With HSE06 hybrid DFT, we obtain for hexagonal CaO [P63/mmc] a computed direct band gap of 4.569 eV. Measurements on CaO (phase not stated) find a smallest direct gap of 6.88 eV (2 K, at X).
With HSE06 hybrid DFT, we obtain for the (100) surface of RbNaSe [P4/nmm] (7.2 Å film) a computed direct band gap of 2.340 eV.
Calculations on the monoclinic In2S3(100) surface [P21/m] (12.4 Å thick) with TASK yield a computed direct band gap of 1.860 eV. In the lab, bulk In2S3 (β, I41/amd) shows a smallest direct gap of 2.03 eV (300 K, optical).
Calculations on rhombohedral Y4Zr3O12 [R-3] with HSE06 hybrid DFT yield a computed direct band gap of 5.690 eV.
With HSE06 hybrid DFT, we obtain for the monoclinic CuSnBiTe3(110) surface [P21/m] (7.7 Å thick) a computed direct band gap of 1.144 eV.
With vdW-DF-cx, we obtain for the (001) surface of SiSn [P4322] (5.9 Å film, hydrogen-capped) a computed direct band gap of 1.920 eV.
With sX-LDA, we obtain for an ultrathin sheet of monoclinic RhGaSe3 [P21/m] (3 monolayers) a computed direct band gap of 1.468 eV.
With HSEsol, we obtain for the orthorhombic HgS(100) surface [Pmn21] (3.8 Å thick) a computed direct band gap of 1.873 eV. Experimentally, bulk HgS (P3121) has a band gap of 2.0 eV (red form).